Task: estimate the r2SCAN+rVV10 result for B₄O₁₂Si₃ (F4̄3c).
Answer: pressure coefficient of the mean refractive index 10.60 10⁻³ per GPa, highest photoelastic stress coefficient 6.40 per TPa, largest longitudinal-mode acousto-optic figure of merit 2.06 10⁻¹⁵ s³/kg and maximum Brillouin figure of merit n⁷p²/(ρv) 81.2 10⁻⁹ m² s/kg